Computed values

Calculations on SnO2 in P21/c with r2SCAN+rVV10 yield a net magnetization of 0.00 μB/atom.

With DFT (r2SCAN), we obtain for Ru2Rh3 in P-3m1 a net magnetization of 0.00 μB/atom.

With r2SCAN+rVV10, we obtain for K3Ir9In3Sn8 in P-6m2 (remark: the magnetic order is undecided) a net magnetization of 0.02 μB/atom.

With DFT (r2SCAN), we obtain for MnFeSi2 in Fm-3m a net magnetization of 0.12 μB/atom.

With hybrid DFT (HSE06), we obtain for Sr2ScGaSe5 in Cmc21 a net magnetization of 0.00 μB/atom.

With DFT (r2SCAN), we obtain for Mg4MnRh6P6 in Im-3m a net magnetization of 0.00 μB/atom.

Calculations on CrZr6Cl12 in R-3 with r2SCAN+rVV10 yield a net magnetization of 0.00 μB/atom.

With DFT (r2SCAN), we obtain for FeCo5Ga4 in P4/mmm a net magnetization of 0.50 μB/atom.

Calculations on Ca2PN3 in Cmc21 with DFT (r2SCAN) yield a net magnetization of 0.00 μB/atom.

With DFT (r2SCAN), we obtain for SrZrTiO5 in C2/c a net magnetization of 0.00 μB/atom.

With DFT (r2SCAN), we obtain for TaRh6Ga5 in Cmmm (remark: the magnetic order is undecided) a net magnetization of 0.06 μB/atom.

With hybrid DFT (HSE06), we obtain for Ca2GaPN4 in I-4 a net magnetization of 0.00 μB/atom.

With DFT (r2SCAN), we obtain for LiThCu4 in Cmmm a net magnetization of 0.00 μB/atom.

Calculations on gamma-Bi2WO6 with DFT (r2SCAN) yield a net magnetization of 0.00 μB/atom.

With DFT (r2SCAN), we obtain for TaSe2S in P21/m a net magnetization of 0.00 μB/atom.

With DFT (r2SCAN), we obtain for BaLuHO2 in P1 a net magnetization of 0.00 μB/atom.

With DFT (r2SCAN), we obtain for NaCaP in F-43m a net magnetization of 0.00 μB/atom.

Calculations on Mg2SnSe4 in I4/mmm with r2SCAN+rVV10 yield a net magnetization of 0.00 μB/atom.

With DFT (r2SCAN), we obtain for CsTiW3Si8N16 in P-6m2 a net magnetization of 0.00 μB/atom.

With r2SCAN+rVV10, we obtain for Tl3ScIn2Se6 in I4/mcm a net magnetization of 0.00 μB/atom.

With HSEsol, we obtain for NdTiSbO6 in P-1 (remark: 4f moments left out) a net magnetization of 0.00 μB/atom.

Calculations on Mg3Be8Al6Ge2N16 in C2/m with DFT (r2SCAN) yield a net magnetization of 0.00 μB/atom.

With DFT (r2SCAN), we obtain for Ti3Al2Bi in P4/nmm (remark: the magnetic order is undecided) a net magnetization of 0.00 μB/atom.

With r2SCAN+rVV10, we obtain for KBi3O3SIF in P21/m a net magnetization of 0.00 μB/atom.

With DFT (r2SCAN), we obtain for La12OCl34 in P-1 a net magnetization of 0.00 μB/atom.

Calculations on Ba3SnO5 in C2 with DFT (r2SCAN) yield a net magnetization of 0.00 μB/atom.

Calculations on LiHoO2 in P21/c with DFT (r2SCAN) (remark: 4f moments left out) yield a net magnetization of 0.00 μB/atom.

With r2SCAN+rVV10, we obtain for Sc22Hf16N39 in P3m1 a net magnetization of 0.00 μB/atom.

Calculations on SrPb2Cd2S3F4 in P-4m2 with DFT (r2SCAN) yield a net magnetization of 0.00 μB/atom.

With DFT (r2SCAN), we obtain for Y5InAs4 in Cmcm a net magnetization of 0.00 μB/atom.

Calculations on Ta3Au2C in P3m1 with DFT (r2SCAN) yield a net magnetization of 0.00 μB/atom.

Calculations on Zr28Ti8In8Pb5SnC20Bi6Te in Cm with DFT (PBEsol) yield a net magnetization of 0.00 μB/atom.